At the r²SCAN+rVV10 level, the (010) KSnO2 surface (#2) shows a surface energy per unit area of 0.28 J/m².
At the DFT-r2SCAN level, the (111) AgCr2Te4 surface (#227) shows a vacuum work function of 4.57 eV.